Simulation summary

LaAuO3 (Ama2)
functional: r2SCAN meta-GGA
formation energy: -2.1 eV/atom

monoclinic K2AlInSb2 (P2/m, #10), superlattice, 2/2 stacking
functional: SG4
remark: doubtful: it includes the strain energy of another functional's geometry
formation energy: -0.2 eV/atom

orthorhombic Ti2Ir2SiGe (Pmn21, #31)
functional: HSE06 hybrid DFT
formation energy: -1.0 eV/atom

orthorhombic K2Ga2O2TeS (Pmm2, #25), superlattice, 2/2 stacking
functional: SevenNet-0 (machine-learned potential)
formation energy: -1.2 eV/atom

orthorhombic ZrTiTa2Co2 (Cmme, #67), superlattice, 2/2 stacking
functional: r2SCAN meta-GGA
formation energy: -0.2 eV/atom

tetragonal Re2AlGaSi2 (P4mm, #99), superlattice, 1/1 stacking
functional: r2SCAN meta-GGA
formation energy: -0.4 eV/atom

rhombohedral vanadium(IV) selenide (R3m, #160)
functional: r2SCAN+D3(BJ)
formation energy: -0.8 eV/atom

Zr3Ta3AlIr (R3), 1 + 1 superlattice
functional: vdW-DF-cx
remark: doubtful: it includes the strain energy of another functional's geometry
formation energy: -0.3 eV/atom